Computed values

the transition state of the gas-phase ligand exchange TaBr5 + SiH(CH3)3 → TaHBr4 + SiBr(CH3)3, singlet path / ωB97X-D3(BJ) / Si-Br distance (forming bond): 2.57 Å / Si-Br Mayer bond order (forming bond): 0.55